Computed values

Calculations on a (110)-oriented surface of Heusler MnFe₂Al (7.9 Å thick film) with vdW-DF-cx (remark: not the ground state) yield a mean density of states in a window of roughly ±0.2 eV centred on EF of 1.337 states/eV per atom, an electron spin polarization in an energy window around EF of 14.99 % and a largest atomic spin magnetic moment of 1.978 μ_B.